Computed values

With LDA, we obtain for the (10-10) surface of TaN (P-62m) (7.5 Å film) a work function of 4.1 eV. In experiments on TaN (phase not stated), the work function is 4.3 eV (film, approximate, gate metal).
Calculations on the (110) surface plane of tetragonal Fe₂CuNi (P4/mmm) (5.4-Å-thick slab) with GGA-PBE yield a density of states within about 0.2 eV of the Fermi level of 0.891 states/eV per atom, a spin polarisation near the Fermi level of -56.56 % and a largest spin moment on one atom of 2.923 μB.
With LDA, we obtain for rhombohedral SnPbSTe (R3m) (remark: doubtful: it includes the strain energy of another functional's geometry) a formation energy of -0.4 eV per atom.
Calculations on tetragonal InLiO (P4/mmm) (with -1.5% equibiaxial strain parallel to (001) in the ordered crystal's frame) with GGA-PBEsol yield a density of states within about 0.4 eV of the Fermi level of 0.163 states/eV per atom.
With GGA-PBE, we obtain for orthorhombic Ba₂SnTiO₆ (Amm2) a calculated band gap of 2.2 eV.
Calculations on a sheet of orthorhombic WMoS₄ (Pmmn) (thickness 1 layer) with PBE+D3(BJ) yield an electron affinity of 4.0 eV.
Calculations on the (001) surface plane of monoclinic CoPtSi₂ (P2₁) (9.6-Å-thick slab) with GGA-PBEsol yield a work function of 5.1 eV.
Calculations on a neutral Co-on-Ta antisite in cubic TaNbCo₄ (F-43m) (24-atom supercell, referenced to the pure elements) with GGA-PBEsol yield a formation energy of 0.7 eV.
With vdW-DF-C09, we obtain for Ga substituting for Si (next to 1 Si) in tetragonal Ba₅Si₃ (P4/ncc) (site fraction 1/12) a density of states within about 0.4 eV of the Fermi level of 0.635 states/eV per atom.
With r²SCAN, we obtain for tetragonal Pb₂SSe (P4/nmm) a volume of 28 Å³ per atom.
With GGA-PBEsol, we obtain for the (110) surface plane of tetragonal Nb₂CrFe (P4/mmm) (8.6-Å-thick slab) a work function of 4.5 eV.
Calculations on the (001) surface plane of cubic ZrN (6.8-Å-thick slab) with PET-MAD-S 1.6 (machine-learned potential) yield a surface energy of 1.4 J/m².